Mn5Si4O14 in P-1
functional: r2SCAN+U
formation energy from the elements: -2.56 eV per atom

Pt₃NiSc₂ in Cmmm
functional: DFT (r2SCAN)
formation energy from the elements: -1.08 eV per atom

Cr₂ScLiO₈ in I4̄m2
functional: DFT (r2SCAN)
formation energy from the elements: -2.31 eV per atom

HgCaTlBr₅ in C2/c
functional: r2SCAN+rVV10
formation energy from the elements: -1.27 eV per atom

Np₂Rb₂Se₅ in Cmce
functional: r2SCAN+rVV10
formation energy from the elements: -1.57 eV per atom

SnCeBa₂O₆ in Fm3̄m
functional: DFT (r2SCAN)
formation energy from the elements: -2.97 eV per atom

TmTi2Ga4 in I4/mmm
functional: DFT (r2SCAN)
formation energy from the elements: -0.60 eV per atom

C₄H₈MnN₂O₆ in C2/c
functional: r2SCAN+U+rVV10
formation energy from the elements: -0.86 eV per atom

Cs3Re3S4I4 in Fm-3m
functional: r2SCAN+rVV10
formation energy from the elements: -1.14 eV per atom

CuIr₄Ca₂Ge₃ in P4̄m2
functional: DFT (r2SCAN)
formation energy from the elements: -0.60 eV per atom

Al₄Cu₂LaSi in P4/nmm
functional: DFT (r2SCAN)
formation energy from the elements: -0.47 eV per atom

Ag2Nb4O7(SeO3)4 in P-1
functional: DFT (r2SCAN)
formation energy from the elements: -1.77 eV per atom

Sr3Mg3In8 in Immm
functional: DFT (r2SCAN)
formation energy from the elements: -0.44 eV per atom

AgScF4 in Cmmm
functional: DFT (r2SCAN)
formation energy from the elements: -3.16 eV per atom

Ti₃N in P6₃22
functional: DFT (r2SCAN)
formation energy from the elements: -1.08 eV per atom

Co₃Li₂F₈ in C2/m
functional: r2SCAN+U
formation energy from the elements: -2.56 eV per atom

Hf4Pd15Al in P4/mmm
functional: DFT (r2SCAN)
formation energy from the elements: -0.84 eV per atom

PbSnBrCl3 in Cmcm
functional: r2SCAN+rVV10
formation energy from the elements: -1.12 eV per atom

Ba8PtAu2Zn in P2/m
functional: DFT (r2SCAN)
formation energy from the elements: -0.47 eV per atom

CuAg₂BaF₈ in I4̄
functional: DFT (r2SCAN)
formation energy from the elements: -2.10 eV per atom

Mg₂YLa₈ in C2/m
functional: DFT (r2SCAN)
formation energy from the elements: -0.01 eV per atom

Eu2PdGe in Amm2
functional: DFT (r2SCAN)
formation energy from the elements: -0.74 eV per atom

GaCe in Cmcm
functional: DFT (r2SCAN)
formation energy from the elements: -0.62 eV per atom

SnSrSb₂ in I4/mcm
functional: r2SCAN+rVV10
formation energy from the elements: -0.61 eV per atom

IrFe₂Sr₃O₉ in C2/m
functional: r2SCAN+U
formation energy from the elements: -2.20 eV per atom

Ba6Mg7 in R-3m
functional: DFT (r2SCAN)
formation energy from the elements: -0.02 eV per atom

CsKLi2Se2 in P4mm
functional: r2SCAN+rVV10
formation energy from the elements: -1.39 eV per atom

LiPdCrO4 in Imma
functional: r2SCAN+U
formation energy from the elements: -1.68 eV per atom

Mn3TeO8 in Cmc21
functional: r2SCAN+U
formation energy from the elements: -1.64 eV per atom

CsRbGeOSeS in C2/m
functional: r2SCAN+rVV10
formation energy from the elements: -1.40 eV per atom

HfMnNa₂Te₄ in P2/m
functional: r2SCAN+rVV10
formation energy from the elements: -0.94 eV per atom

HgBaBr₄ in I4₁/a
functional: r2SCAN+rVV10
formation energy from the elements: -1.51 eV per atom